DFT results

According to PBEsol, Hg3BeSe2Te2 (R3m) has a calculated band gap of 0.00 eV.
According to HSE06, SrPtP (P63/mmc, hexagonal) (remark: doubtful: it includes the strain energy of another functional's geometry) has an enthalpy of formation of -1.19 eV/atom.
According to HSE12s, MgSnTe2 (R-3m) has a calculated band gap of 0.00 eV.
At the SevenNet-l3i5 (machine-learned potential) level, Rb2AlF6 (P-3m1, trigonal) (remark: without LO-TO splitting) shows an ω_max(Γ) of 488 1/cm.
According to DD-r²SCANH, ordered Ga0.8Al0.2P0.6As0.4 (R3m, rhombohedral) has a calculated direct band gap of 2.167 eV.
According to rVV10, Sn3TeS3Se2 (P3m1) (remark: without LO-TO splitting) has an ω_max(Γ) of 286 1/cm.
According to r²SCAN+D3(BJ), Ca3ZnAl3Ga2 (P-62m, hexagonal) has a calculated band gap of 0.00 eV.
According to EAM (force field), FePd7 (Fm-3m, cubic) has a volume per atom of 14.4 Å³ per atom.
According to EAM (force field), TaPd (P4/nmm) (-1.6% uniaxial strain along [100]) has an E_strain of 0.701 meV/atom and a uniaxial stress σ (positive in tension) of -0.797 GPa.
According to r2SCAN, Rb2TiCl4Br2 (I4/m, tetragonal) (using the Rb2ZrCl4Br2 cell parameters) has a calculated band gap of 2.16 eV.
According to HSE06, Y2VPO8 (I-4m2, tetragonal) (remark: doubtful: it includes the strain energy of another functional's geometry) has a mixing enthalpy with respect to I41/amd YPO4 and I41/amd YVO4 of 6.087 meV/atom.
At the PBEsol level, Pd5Zn2Cu (I4/mmm, tetragonal) shows a VRH shear modulus G of 51.22 GPa, a Hill-averaged Young's modulus of 140.3 GPa, an elastic constant C11 of 197.6 GPa, an elastic constant C12 of 176.5 GPa, an elastic constant C13 of 163.6 GPa and an elastic constant C33 of 209.2 GPa.
At the r2SCAN level, TaSnSe2 (P-6m2, hexagonal) (uniaxially strained by -2.25% along [1-100]) shows a mean density of states in a window of roughly ±0.2 eV centred on E_F of 0.378 states/eV per atom, an average Fermi velocity of 5.549 10⁵ m/s, an E_strain of 4.485 meV/atom and a uniaxial stress σ (positive in tension) of -2.849 GPa.
According to PET-OMAD-S (machine-learned potential), ZrPd2Zn (P63/mmc, hexagonal) has a volume per atom of 16.6 Å³ per atom.
At the PET-OMat-S (machine-learned potential) level, SrSnSSe (P4/mmm, tetragonal) shows a volume per atom of 28.2 Å³ per atom.
At the PET-OMat-S (machine-learned potential) level, CaAg2GeS4 (I222, orthorhombic) (remark: without LO-TO splitting) shows an ω_max(Γ) of 360 1/cm.
At the HSE06 level, TaCo2 (Cmmm, orthorhombic) shows a mean density of states in a window of roughly ±0.2 eV centred on E_F of 0.310 states/eV per atom.
At the vdW-DF3-opt1 level, MgYCuZn (F-43m, cubic) shows a volume per atom of 18.2 Å³ per atom.
According to PBEsol, Cs3AgF4 (Immm, orthorhombic) has an electron effective mass m* of 0.61 m_e.
At the optB88-vdW level, ordered PdIn0.5Ga0.5 (P4/mmm, tetragonal) shows a lowest zone-center optical phonon frequency (negative if imaginary) of 66.80 1/cm.
At the r²SCAN+D3(BJ)-ATM level, AuAlF6 (R-3, rhombohedral) shows an enthalpy of formation of -2.29 eV/atom.
According to HSE06, CrO (P42/mmc, tetragonal) (remark: not the ground state) has a calculated band gap of 0.00 eV.
According to PET-OMAD-S (machine-learned potential), ordered Mg0.75Zn0.25S0.25Te0.75 (R3m, rhombohedral) has an enthalpy of formation of -0.82 eV/atom.
According to r2SCAN, CdHe2TiF6 (Fm-3m, cubic) (remark: without LO-TO splitting) has an ω_max(Γ) of 664 1/cm.